Within HSE06 on r2SCAN+rVV10 geometries, polar orthorhombic ZrO2 (space group Pca2_1) with 3.12% of the cations replaced by Ga and 3.12% by Ta (stress-free, one quasi-random Zr30GaTaO64 cell, uniform polarization reversal through the tetragonal structure) is found to have a computed band gap (at the transition state) of 5.47 eV.
Within rev-vdW-DF2, the reaction MoO2Br2* + H* → MoO2Br* + HBr* on Mo(111) (remark: this method missed its lab check; probably too high; no saddle, and the path may rise further) is found to have an energy of the proposed path's top above the separately adsorbed reactants of 2.31 eV.
Within DFT-r2SCAN, a Rh-on-Hf substitution in monoclinic hafnia (net spin 1 μB at charge 0 and 0 μB at charge -1) is found to have a mass-weighted displacement ΔQ between the charge states (0/-1) of 1.75 amu^½ Å and a largest displacement of an atom between the charge states (0/-1) of 0.16 Å.
Within ωB97M-V//ωB97X-D3(BJ), the gas-phase ion-pair formation e⁻ + FCN → CN⁺ + F⁻ + e⁻ (parent molecule: cyanogen fluoride) (remark: not checked against measurements) is found to have a thermochemical threshold energy at 0 K of 16.02 eV.